Simulation summary

When gaseous OsS3 (name: osmium trisulfide) is calculated with binary-encounter-Bethe (BEB) theory on Hartree-Fock orbitals with an ωB97M-V threshold (remark: not checked against measurements; Hartree-Fock's electronic state may differ from DFT's), the peak total electron-impact ionization cross section is 14.7 Å² and the electron energy at the peak of the ionization cross section is 64 eV.